Computed values

an O interstitial defect near the HfO<sub>2</sub>–GaN(0001) interface (0.5 Å into the GaN from interface 1, the Ga face, (0001), of GaN against HfO2, bonded to 4 Ga at charge +1, bonded to 1 Ga + 1 Hf + 1 N at charge 0) was studied in HSE06 hybrid DFT (remark: one site in one model; includes a wider rearrangement of the stack; the defect moves or rebonds away from this site; its depth differs with its charge; this method missed its lab check; includes rebonding), where its vertical charge transition level above the GaN VBM (charge +1 → 0) equals 3.35 eV, its Franck-Condon shift in the final state of the +1 → 0 charge transition equals 1.93 eV and its 1D configuration coordinate offset ΔQ, charge states +1/0 equals 18.8 amu^½ Å.